{"compound": "(061) Zn₂SnSb₂ surface", "space_group": "Cmcm", "method": "r2SCAN+rVV10", "surface energy γ [J/m2]": 0.56}
{"compound": "GeV₂Se₅", "space_group": "R-3m", "method": "r2SCAN+rVV10", "D_calc [g/cm3]": 5.46, "energy relative to the most stable decomposition products [meV/atom]": 148, "E_coh per atom [eV per atom]": 4.03, "electronic density of states at the Fermi level N(EF) [per eV per atom]": 0.21}
{"compound": "SrO", "space_group": "I-43d", "method": "r2SCAN", "D_calc [g/cm3]": 4.14, "energy relative to the most stable decomposition products [meV/atom]": 334, "E_coh per atom [eV per atom]": 4.96, "experiment": "SrO (Fm-3m): cohesive energy 5.2 eV per atom (atomization enthalpy at 298 K, from measured heats, thermochemical cycle); SrO (cubic, Fm-3m): density 5.1 g/cm³ (298 K)"}
{"compound": "HfNbO₄", "space_group": "I4₁md", "method": "PBEsol", "V/N [Å³ per atom]": 12.1}
{"compound": "(11-2) W₃MnCo₄B₄ surface", "space_group": "Pm", "method": "r2SCAN", "surface energy γ [J/m2]": 3.08}
{"compound": "Mn₂₂RuB₆", "space_group": "Cm", "method": "r2SCAN", "B0 [GPa]": 126}
{"compound": "HfV₂O₅", "space_group": "P2₁/c", "method": "r2SCAN+U+rVV10", "D_calc [g/cm3]": 6.85, "energy relative to the most stable decomposition products [meV/atom]": 32}
{"compound": "SrZr2As3", "space_group": "P-3m1", "method": "SCAN", "formation enthalpy [eV per atom]": -1.30}